1. α-cristobalite SiO2(101) surface with 4.9 single silanol groups per nm², band of the antisymmetric C-H stretch of CH3 bonded to Si (6 modes per cell) at the reacting site before the step O-SiMe3* + ZnEt2 → O-ZnEt* + SiMe3Et (earlier: SiMe3(NMe2) binds at O-H and loses NMe2 as HNMe2), computational cell 1.6 nm² in area: GGA-PBEsol (remark: such values missed their lab check in r2SCAN+rVV10) intensity-weighted band centre (harmonic) 3036 cm⁻¹